Computed values

bare, unpassivated (110) RuAl, surface Ru atom (bonded to 6 Al and 4 Ru, and to O and C of the adsorbate; 0.1 Å above the adsorbate-free surface's top heavy atom; one of 3 alike) beside intact adsorbed tricarbonyl(1,3-cyclohexadiene)ruthenium, coverage 1.00 per nm² / PBEsol ΔSCF on r2SCAN+rVV10 geometries (remark: its lab check passed, but had no case like this) / XPS chemical shift of Ru 3d5/2 from the substrate component 0.27 eV